MACE-MPA-0 (machine-learned potential) run on RhCd2 in P4/mmm, +1.6% biaxial strain in the (001) plane finished: elastic strain energy = 3.171 meV atom⁻¹, direction-averaged in-plane stress σip (positive for tension) = 1.421 GPa
PBEsol run on ordered Mg0.5Zn0.5O in R-3m, #166, -1% axial strain in the [11-20] direction finished: elastic strain energy = 0.814 meV atom⁻¹, uniaxial tensile stress (negative in compression) = -2.561 GPa
r²SCAN run on TaHfC2 in Cm, #8, (001) biaxial strain, ε = -2% (remark: doubtful) finished: elastic strain energy = 21.17 meV atom⁻¹
GFN1-xTB (tight binding) run on Al2GaPAs2 in P3m1, #156, +0.75% axial strain in the [0001] direction finished: elastic strain energy = 0.414 meV atom⁻¹, uniaxial tensile stress (negative in compression) = 0.798 GPa
PET-MAD-S 1.6+D3(BJ) (machine-learned potential) run on Sb2Te3 in R-3m, #166, (0001) biaxial strain, ε = -0.5% finished: elastic strain energy = 0.308 meV atom⁻¹, direction-averaged in-plane stress σip (positive for tension) = -0.307 GPa
PBEsol run on CsLaS2 in R-3m, +1% biaxial strain in the (0001) plane finished: elastic strain energy = 1.514 meV atom⁻¹, direction-averaged in-plane stress σip (positive for tension) = 0.774 GPa
SevenNet-l3i5 (machine-learned potential) run on wolframite-type TaScO4 in P2/c, #13, +1.5% axial strain in the [001] direction finished: elastic strain energy = 1.687 meV atom⁻¹, uniaxial tensile stress (negative in compression) = 3.038 GPa
PET-OMat-S (machine-learned potential) run on Pt5Rh3 in I4/mmm, +1% biaxial strain in the (001) plane, other dimensions held finished: elastic strain energy = 4.557 meV atom⁻¹, direction-averaged in-plane stress σip (positive for tension) = 4.751 GPa
PBE run on AlIn5N6 in R3, #146, (0001) biaxial strain, ε = -1.2% finished: elastic strain energy = 3.773 meV atom⁻¹, direction-averaged in-plane stress σip (positive for tension) = -3.266 GPa
MACE-MPA-0 (machine-learned potential) run on cubic GaAs, -1% axial strain in the [111] direction finished: elastic strain energy = 0.830 meV atom⁻¹, uniaxial tensile stress (negative in compression) = -1.126 GPa
r²SCAN run on ordered CdS0.5Se0.5 in P-6m2, #187, (0001) biaxial strain, ε = +2.4% finished: elastic strain energy = 8.938 meV atom⁻¹, direction-averaged in-plane stress σip (positive for tension) = 2.821 GPa
PBE+D3(BJ) run on InGa3Te2Se2 in P3m1, +2% biaxial strain in the (0001) plane finished: elastic strain energy = 5.277 meV atom⁻¹, direction-averaged in-plane stress σip (positive for tension) = 1.509 GPa
PET-OMat-S (machine-learned potential) run on PtFe2Ru in P4/mmm, #123, uniaxial [110] strain of +1.6%, laterally clamped finished: elastic strain energy = 3.023 meV atom⁻¹, uniaxial tensile stress (negative in compression) = 4.491 GPa
optB88-vdW run on HfO2 in P42/nmc, +3% biaxial strain in the (001) plane finished: elastic strain energy = 34.63 meV atom⁻¹, direction-averaged in-plane stress σip (positive for tension) = 15.76 GPa
PET-OMAD-S (machine-learned potential) run on SiGe5N8 in Pm, +0.8% uniaxial strain along [010] finished: elastic strain energy = 0.918 meV atom⁻¹, uniaxial tensile stress (negative in compression) = 2.998 GPa
LDA run on CaCsI2Br in Pmmm, #47, (001) biaxial strain, ε = -1% finished: elastic strain energy = 1.293 meV atom⁻¹, direction-averaged in-plane stress σip (positive for tension) = -0.568 GPa
PET-OMat-S+D3(BJ) (machine-learned potential) run on zinc blende CdTe, -2.4% axial strain in the [110] direction finished: elastic strain energy = 1.923 meV atom⁻¹, uniaxial tensile stress (negative in compression) = -0.800 GPa
PBEsol run on ZnCdLi2F6 in R3, #146, -1.5% (11-20) biaxial strain, out-of-plane dimension fixed finished: elastic strain energy = 2.277 meV atom⁻¹, direction-averaged in-plane stress σip (positive for tension) = -1.997 GPa
SevenNet-0 (machine-learned potential) run on AlCuTi2 in P4/mmm, #123, +1.8% [001]/[110] shear strain finished: elastic strain energy = 0.739 meV atom⁻¹, τ_shear = 0.864 GPa
PBE run on PdCs2I2F4 in C2/m, #12, -1% axial strain in the [010] direction finished: elastic strain energy = 0.235 meV atom⁻¹, uniaxial tensile stress (negative in compression) = -0.202 GPa
SevenNet-l3i5 (machine-learned potential) run on In2ScYN4 in I4/mmm, #139, +4.5% [001]/[100] shear strain finished: elastic strain energy = 7.252 meV atom⁻¹, τ_shear = 3.936 GPa
PBE+D3(BJ) run on MoWS2Se2 in P-6m2, #187, -4.5% (0001) biaxial strain, out-of-plane dimension fixed finished: elastic strain energy = 68.88 meV atom⁻¹, direction-averaged in-plane stress σip (positive for tension) = -14.45 GPa
MACE-MPA-0 (machine-learned potential) run on MgCl2 in P4_2/mnm, #136, (001) biaxial strain, ε = -1% finished: elastic strain energy = 0.772 meV atom⁻¹, direction-averaged in-plane stress σip (positive for tension) = -0.562 GPa
MACE-MPA-0 (machine-learned potential) run on rhombohedral perovskite CrLaO3, uniaxial [0001] strain of +1.5%, laterally clamped finished: elastic strain energy = 2.001 meV atom⁻¹, uniaxial tensile stress (negative in compression) = 3.448 GPa